Computed values

Q: What does G0W0+BSE give for ilmenite-type ZnSnO3?
A: The refractive index at 589 nm with excitons is 2.119.

Q: What does PET-OMat-S (machine-learned potential) give for Al4AsSb3 (space group P3m1)?
A: The shear modulus (Hill average) is 29.24 GPa, the Young's modulus (Hill average) is 73.72 GPa, the elastic constant C11 is 92.46 GPa, the elastic constant C12 is 34.96 GPa, the elastic constant C13 is 24.32 GPa and the elastic constant C33 is 109.9 GPa.